GaAl3As2Sb2 in P3m1 by HSE => cell volume per atom 26.1 Å³ per atom
Ti3Pd3Ge2Si in P-62m by PET-OMat-S (machine-learned potential) => cell volume per atom 15.5 Å³ per atom
Cd3Zn2SeTe4 in R3m by Stillinger-Weber (force field) => cell volume per atom 30.4 Å³ per atom
La4AgZn2Al in R-3m by PET-MAD-S 1.6 (machine-learned potential) => cell volume per atom 27.0 Å³ per atom
SnSCNF in Pnma by optPBE-vdW => cell volume per atom 20.5 Å³ per atom
Cd3Hg2SeTe4 in R3m by HSE => cell volume per atom 34.1 Å³ per atom
ordered Mg0.4Zn0.6S0.8Te0.2 in R3m by HSE => cell volume per atom 22.8 Å³ per atom
Hf2C in Fd-3m by PET-MAD-S 1.6 (machine-learned potential) => cell volume per atom 16.4 Å³ per atom
Ag9Cu in P4/m by PET-MAD-S 1.6 (machine-learned potential) => cell volume per atom 16.9 Å³ per atom
Mn3Cr5Fe3Si5 in R3m by GGA-PBEsol (remark: doubtful) => cell volume per atom 11.0 Å³ per atom
IrRu3O8 in R-3 by GGA-PBEsol => cell volume per atom 9.4 Å³ per atom
ordered BaSe0.4S0.4Te0.2 in Immm by MACE-MPA-0 (machine-learned potential) => cell volume per atom 37.1 Å³ per atom
Ca3Pd2Au7 in C2/m by GGA-PBEsol (remark: doubtful: it relaxed to a cell whose proportions differ from the given one's by over 8%) => cell volume per atom 19.8 Å³ per atom
MgNiPd3Ag4 in Imm2 by EAM (force field) => cell volume per atom 16.2 Å³ per atom
tantalum phosphide in I41md by r²SCAN => cell volume per atom 15.7 Å³ per atom
Fe2CoPt5Ni4 in P1 by EAM (force field) => cell volume per atom 12.3 Å³ per atom